Calculated properties

| Compound | System | Functional | Remark | Atomic charge of Cu from Bader analysis [e] | Total ligand charge from Bader analysis [e] | Δz of the Cu atom (positive outward) [Å] | Minimum Cu-surface bond length [Å] | Number of bonds anchoring the copper atom to the surface that remain |
|---|---|---|---|---|---|---|---|---|
| CuCl(110) surface | top Cu atom (originally bonded to 3 Cl) carrying 1 PEt3, cell area 1.60 nm² | r2SCAN+rVV10 | the whole slab distorted, so it may not be the real surface | 0.48 | 0.27 | 0.83 | 2.33 | 3 |